Calculated properties

hybrid DFT (HSE06) predicts that KGaSe2 (No. 140) has a calculated minimum direct energy gap of 3.28 eV and a calculated electronic band gap Eg with SOC included of 2.90 eV.
hybrid DFT (HSE06) predicts that orthorhombic lithium selenoindate has a calculated minimum direct energy gap of 2.66 eV. Experiment gives it a band gap of 2.86 eV (orthorhombic, direct).
hybrid DFT (HSE06) predicts that CsHf2N3 (No. 164) has a calculated minimum direct energy gap of 2.82 eV and a calculated electronic band gap Eg with SOC included of 2.00 eV.
hybrid DFT (HSE06) gives K3Au3Br8 (No. 15) a calculated minimum direct energy gap of 0.83 eV and a calculated electronic band gap Eg with SOC included of 0.81 eV.
r2SCANh predicts that Ag24OS7Br8 (No. 2) has a calculated minimum direct energy gap of 1.29 eV, a calculated electronic band gap Eg with SOC included of 1.21 eV, a D_calc of 6.60 g/cm3 and an energy relative to the most stable decomposition products of 55 meV/atom.
hybrid DFT (HSE06) predicts that K4BaTeBr4 (No. 87) has a calculated minimum direct energy gap of 3.13 eV, a calculated electronic band gap Eg with SOC included of 2.98 eV, a D_calc of 3.14 g/cm3 and an energy relative to the most stable decomposition products of 46 meV/atom.
hybrid DFT (HSE06) gives Ca2Hg3CdO6 (No. 12) a calculated minimum direct energy gap of 3.50 eV.
hybrid DFT (HSE06) predicts that Al2C (No. 194) has a calculated minimum direct energy gap of 1.16 eV.
hybrid DFT (HSE06) predicts that RuW2Se4 (No. 2) has a calculated minimum direct energy gap of 1.05 eV.
hybrid DFT (HSE06) gives Sr3CaZrO6 (No. 167) a calculated minimum direct energy gap of 5.40 eV and a calculated electronic band gap Eg with SOC included of 5.29 eV.
DFT (r2SCAN) predicts that NaAlGe2P4 (No. 82) has a calculated minimum direct energy gap of 1.13 eV.
hybrid DFT (HSE06) predicts that NaBa3CuTe4 (R3m) has a calculated minimum direct energy gap of 1.65 eV and a calculated electronic band gap Eg with SOC included of 1.42 eV.
DFT (r2SCAN) gives ZrSi2N4 (No. 166) a calculated minimum direct energy gap of 2.27 eV.
DFT (r2SCAN) gives PbAl4O7 (No. 15) a calculated minimum direct energy gap of 4.06 eV.
hybrid DFT (HSE06) predicts that Hg2SiTe4 (No. 82) has a calculated minimum direct energy gap of 1.26 eV and a calculated electronic band gap Eg with SOC included of 0.98 eV.
hybrid DFT (HSE06) predicts that SrBiZnVO6 (No. 62) has a calculated minimum direct energy gap of 4.39 eV.